DFT results

Calculations on cubic aluminum nitride (space group F-43m) with B3LYP yield a highest phonon at Γ with LO-TO splitting of 911 cm⁻¹ and a LO phonon at Γ of 911 cm⁻¹. In the lab, it shows a zone-centre LO phonon of 897 cm⁻¹ (zincblende).
Calculations on spinel zinc thiochromite (space group Fd-3m) with r2SCAN+D3 (remark: D3 may have made this false; with HSE06's ε∞) yield a highest phonon at Γ with LO-TO splitting of 399 cm⁻¹.
With B3LYP, we obtain for hübnerite (manganese tungstate) a highest phonon at Γ with LO-TO splitting of 886 cm⁻¹.
With PBE0, we obtain for perovskite YTiO3 (space group Pnma) a highest phonon at Γ with LO-TO splitting of 697 cm⁻¹.
Calculations on 1T-titanium diselenide (space group P-3m1) with revPBE (remark: it relaxed far from the starting structure; the same as without the splitting, since it is a metal in revPBE) yield a highest phonon at Γ with LO-TO splitting of 287 cm⁻¹.
Calculations on Ti2InC MAX phase with PBE0 (remark: the same as without the splitting, since it is a metal in PBE0) yield a highest phonon at Γ with LO-TO splitting of 656 cm⁻¹.
Calculations on chalcopyrite copper gallium sulfide with HSEsol yield a highest phonon at Γ with LO-TO splitting of 406 cm⁻¹.
With r2SCAN+rVV10, we obtain for rutile-type ruthenium dioxide (remark: the same as without the splitting, since it is a metal in r²SCAN+rVV10) a highest phonon at Γ with LO-TO splitting of 720 cm⁻¹.
With r2SCAN+rVV10, we obtain for cubic barium fluoride (space group Fm-3m) a highest phonon at Γ with LO-TO splitting of 347 cm⁻¹ and a LO phonon at Γ of 347 cm⁻¹. Experimentally, it has a zone-centre LO phonon of 326 cm⁻¹ (fluorite, 298 K).
With PBE+D3, we obtain for scheelite strontium tungstate a highest phonon at Γ with LO-TO splitting of 906 cm⁻¹.
With B3LYP, we obtain for rock-salt rubidium chloride a highest phonon at Γ with LO-TO splitting of 162 cm⁻¹ and a LO phonon at Γ of 162 cm⁻¹. Experimentally, it has a zone-centre LO phonon of 173 cm⁻¹ (NaCl structure, 80 K, inelastic neutron scattering).
Calculations on inverse spinel nickel ferrite (space group Imma) with HSE yield a highest phonon at Γ with LO-TO splitting of 716 cm⁻¹.
With r2SCANh, we obtain for rutile tin dioxide (space group P4_2/mnm) a highest phonon at Γ with LO-TO splitting of 783 cm⁻¹.
Calculations on zinc-blende manganese sulfide with GGA-PBEsol yield a highest phonon at Γ with LO-TO splitting of 336 cm⁻¹ and a LO phonon at Γ of 336 cm⁻¹.
Calculations on beta-Bi2Mo2O9 with r2SCAN+D3 (remark: D3 may have made this false) yield a highest phonon at Γ with LO-TO splitting of 926 cm⁻¹.
Calculations on cesium silver bismuth bromide double perovskite with HSE yield a highest phonon at Γ with LO-TO splitting of 171 cm⁻¹.